the reaction Co(acac)3* → Co(CH3C(O)CHC(CH2)O)(acac)2* + H* on Si-terminated CoSi2(111) precovered with 5.4 Cl per nm², 1.49 nm² cell, acac: acetylacetonate | rev-vdW-DF2 (remark: this method missed its lab check on clean surfaces' barriers; any barrier to entering the layer is left out) | E_TS − E(gas-phase reactant): -0.12 eV
zinc blende Si₀.₅Ge₀.₅, technetium-on-silicon substitution, an ordered alloy, charge 0, spin 1/2, about D2d symmetry, nucleus: Tc with 4 Ge at 2.42 to 2.43 Å, part of the defect and with the most spin | PBEsol on HSE06 geometries (remark: transition-metal guests' couplings missed their lab check; another electronic state than HSE06's; not a gapped ground state in this method; the orbital term is left out, and may be large) | A_iso(⁹⁹Tc): -34.1 MHz | ⁹⁹Tc dipolar hyperfine constant b (A∥ = a + 2b): 31.0 MHz